DFT results

- clean Mo(110), reaction MoF6 → MoF4* + F* + F* at a full inhibitor layer of butanal (bound by butanal → C4H7O* + ½ H2; 5.9 per nm²), surface cell area 1.54 nm²: r2SCAN+rVV10 (remark: the inhibitors move aside, over an unknown barrier) rTS(Mo–F), shortest of 3 reacting contacts 2.09 Å, longest reacting Mo–F distance at the TS (of 3) 3.27 Å, transition-state Mo–Mo separation at the reaction centre 4.37 Å